Computed values

Within r²SCAN, tetragonal Nb8V (I4/mmm, No. 139) is found to have a calculated E_gap of 0.00 eV.

Within r²SCAN, cubic Na4Zn3V3O12Cl (P-43n, No. 218) is found to have a volume of 17.1 Å^3/atom.

trigonal LaGaGeH (P3m1, No. 156) was studied in r²SCAN, where its total magnetic moment per atom equals 0.00 μB per atom.

rhombohedral La3Cu3BiAs3 (R3c, No. 161) was studied in r²SCAN, where its bulk modulus K equals 75 GPa.